First-principles data

In4Au3P7 in R3m | PET-MAD-S 1.6 (machine-learned potential) (remark: without LO-TO splitting) | ω$_{max}$(Γ) 329 cm-1
Pb$_3$HfSn$_2$O$_9$ in #123 | PBEsol | hole effective mass m$_h$* harmonically averaged over directions 1.654 m₀
SnGeTe2, sheet, +2% biaxial strain in its plane | GLLB-SC | electron band mass 0.12 m₀
ZrPtS$_4$, free-standing 2D crystal, -1% uniaxial strain in its plane, at right angles to a shortest lattice vector | PBE | ionisation energy 6.02 eV
B6N5P in P-6m2, at 8 GPa | r²SCAN+D3(BJ) | volume per atom 8.9 Å3/atom
AgCu$_2$Al in #44, -0.8% uniaxial strain along [001] | PBEsol | maximum first-shell bond length around silver 2.811 angstrom | mean ε$_{trans}$ 0.323 %
ScTaSbP in #187, +2.4% uniaxial strain along [1-100], other dimensions held | PBEsol | N(E) within ~0.2 eV of E$_F$ 0.402 states/eV per atom | strain energy 5.332 meV per atom | applied uniaxial stress (σ > 0 for tension) 3.768 GPa
Pb$_2$ScTaO$_6$ in #123 | HSE06 | calculated band gap 3.17 eV
HgI in #225 | LDA | N(E) within ~0.2 eV of E$_F$ 0.620 states/eV per atom | mean carrier speed at the Fermi energy 6.622 10⁵ m/s
YScInN$_3$ in #156, +2.4% shear strain between [11-20] and [0001] | PBE | average nearest-neighbor distance ⟨d$_{NN}$⟩ 2.309 angstrom | minimum first-shell distance around N 2.262 angstrom | maximum first-shell bond length around nitrogen 2.433 angstrom
VTaO$_4$ in #166 | r2SCAN | net magnetization 0.33 μB/atom
HfZrNb$_2$O$_8$ in #115, -2% biaxial strain in the (001) plane | PBE | out-of-plane strain ε$_⊥$ for the (001) orientation 1.149 %